{"formula": "H1 K3 O1 S4 W1", "sg": "Pmn21", "case": "I at the S position (I_S) (site 2 of 3), 1-in-16 replacement", "xc": "MS-B86bl", "net spin moment of the cell [μB]": 1, "largest spin moment on one atom [μB]": 0.546}
{"formula": "Ba1 Ni1 O8 Se2", "sg": "R-3", "case": "Br at the O position (Br_O) (3-fold site), 1-in-32 replacement", "xc": "r2SCAN", "net spin moment of the cell [μB]": 9, "largest spin moment on one atom [μB]": 1.715}
{"formula": "LiMoS2", "sg": "P-1", "case": "neutral Mo-on-Li antisite (site 1 of 2), 32-atom cell", "xc": "PBEsol", "net spin moment of the cell [μB]": 1, "largest spin moment on one atom [μB]": 0.485}
{"formula": "H4 La2 Te1", "sg": "R-3m", "case": "P at the Te position (P_Te), 25% P doping", "xc": "ωB97X", "net spin moment of the cell [μB]": 1, "largest spin moment on one atom [μB]": 0.359}
{"formula": "Ga2TeS", "sg": "Cm", "case": "Zn substituting for Ga (site 1 of 6), 1 in 18", "xc": "RS-DDH", "remark": "doubtful", "net spin moment of the cell [μB]": 1}
{"formula": "Al5 As4 Ga1 P2", "sg": "P3m1", "case": "neutral Al vacancy (V_Al) (site 4 of 5), supercell size: 48 atoms", "xc": "PBEsol+D3", "remark": "doubtful: the moment doesn't fit the electron count, so bands are partly filled on this k-mesh", "net spin moment of the cell [μB]": 1.11, "largest spin moment on one atom [μB]": 0.176}
{"formula": "Li1 Lu1 S2", "sg": "R-3m", "case": "P at the S position (P_S), 1-in-14 replacement", "xc": "r²SCAN+D4", "net spin moment of the cell [μB]": 1, "largest spin moment on one atom [μB]": 0.506}
{"formula": "As1 Ca3 P2", "sg": "P-62m", "case": "neutral N interstitial defect (N_i), supercell size: 36 atoms", "xc": "AM05", "remark": "doubtful: the moment doesn't fit the electron count, so bands are partly filled on this k-mesh", "net spin moment of the cell [μB]": 0.747, "largest spin moment on one atom [μB]": 0.120}